| compound | symmetry | system | method | unit-cell parameter a [Å] | lattice parameter c [Å] | D$_{calc}$ [g/cc] | average distance from each atom to its closest neighbor [Å] | shortest center-to-vertex distance in the Al coordination polyhedron [Å] | maximum distance from Al to its first-shell neighbors [Å] |
|---|---|---|---|---|---|---|---|---|---|
| ordered Ga$_{0.2}$Al$_{0.8}$As$_{0.2}$Sb$_{0.8}$ | R3m | +3% biaxial strain in the (0001) plane | PBEsol | 4.420 | 51.61 | 4.220 | 2.623 | 2.461 | 2.691 |